Simulation summary

When platinum monosulfide (space group P4₂/mmc, tetragonal) is calculated with GW (G₀W₀@PBE), the calculated energy band gap is 1.25 eV. Experiment gives PtS (P42/mmc) a band gap of 0.64 eV (thermal gap). We ran PET-OMAD-S (machine-learned potential) on an atomically thin sheet of ScTeCl (uniaxially strained by -2% along a shortest lattice vector) and found that its ΔE vs. the undeformed cell is 0.837 meV/atom and its in-plane uniaxial stress (+ tensile, − compressive) is -0.310 N/m. When cadmium selenate (space group Cmcm, orthorhombic) (uniaxially strained by +2.25% along [100]) is calculated with r2SCAN meta-GGA, the ΔE vs. the undeformed cell is 2.145 meV/atom and the stress along the uniaxial loading direction (positive for tension) is 2.138 GPa. When In₃P₂As (space group P3m1, trigonal) is calculated with MACE-MPA-0 (machine-learned potential), the lowest ω_opt(Γ) (< 0 if imaginary) is 46.66 cm-1. We ran DFT (PBEsol) on SiIn (space group Fm3̄m, cubic) and found that its density is 5.573 g/cc, its average nearest-neighbor distance is 2.772 angstrom, its lattice parameter along the a axis is 5.543 angstrom and its shortest distance between indium and a neighbouring atom is 2.772 angstrom. When Y₂SiGeO₇ (space group Cm, monoclinic) is calculated with MACE-MPA-0+D3(BJ) (machine-learned potential), the lowest ω_opt(Γ) (< 0 if imaginary) is 95.62 cm-1. When TlBiS2 (space group R-3m) (on the lattice of TlInS2) is calculated with DFT (PBE), the calculated energy band gap is 0.00 eV. Measurements on unstrained TlBiS2 (R-3m) find a band gap of 0.4 eV. When Ca₂RuTaO₆ (space group P4/mmm, tetragonal) (in the Sr₂RuTaO₆ lattice) is calculated with DFT (PBEsol), the average nearest-neighbor distance is 2.099 angstrom and the ⟨dNN⟩ (Ca site, 12-fold coordination) is 2.826 angstrom.